crystal  space group  case  theory  remark  result
NaBiSTe  R3m  -  optPBE-vdW  -  frequency of the lowest Γ-point optical mode (negative values denote imaginary frequencies) 69.28 cm-1
BaLa₂PdO₅  P4/mbm  -  SevenNet-0 (machine-learned potential)  -  frequency of the lowest Γ-point optical mode (negative values denote imaginary frequencies) 67.07 cm-1
niobium disulfide  -  isolated sheet, +1% uniaxial strain in its plane, at right angles to a shortest lattice vector  PET-OMat-S (machine-learned potential)  -  frequency of the lowest Γ-point optical mode (negative values denote imaginary frequencies) 176.7 cm-1
LaGaPBi  C222₁  -  PET-MAD-S 1.6 (machine-learned potential)  -  frequency of the lowest Γ-point optical mode (negative values denote imaginary frequencies) 31.09 cm-1
Ti₄N₃  I4/mmm  -  SevenNet-0 (machine-learned potential)  -  frequency of the lowest Γ-point optical mode (negative values denote imaginary frequencies) 184.8 cm-1
Fe₂Co₅Ni₂Si  P4/mmm  -  PET-OMat-S (machine-learned potential)  -  frequency of the lowest Γ-point optical mode (negative values denote imaginary frequencies) 60.24 cm-1
Li2Sc2SiS6  Cc  -  MACE-MPA-0+D3(BJ) (machine-learned potential)  doubtful: it relaxed to a cell whose proportions differ from the given one's by over 8%  frequency of the lowest Γ-point optical mode (negative values denote imaginary frequencies) 61.07 cm-1
TaRhCoCu  F-43m  -  MACE-MPA-0 (machine-learned potential)  -  frequency of the lowest Γ-point optical mode (negative values denote imaginary frequencies) 154.3 cm-1
Zr₃Pt₄P₄  I-42m  -  r2SCAN+D3(BJ)  -  frequency of the lowest Γ-point optical mode (negative values denote imaginary frequencies) 53.28 cm-1
HfNF  R-3m  -  DFT (PBEsol)  -  frequency of the lowest Γ-point optical mode (negative values denote imaginary frequencies) 115.7 cm-1; average high-frequency dielectric constant 5.499; mean long-wavelength refractive index 2.345; refractive index difference ne − no -0.307
C₄H₇I₂NS₂  Cc  at 10 GPa  rVV10  -  frequency of the lowest Γ-point optical mode (negative values denote imaginary frequencies) 47.34 cm-1
SrLi₂Pd  Cmcm  -  DFT (PBEsol)  -  frequency of the lowest Γ-point optical mode (negative values denote imaginary frequencies) 46.41 cm-1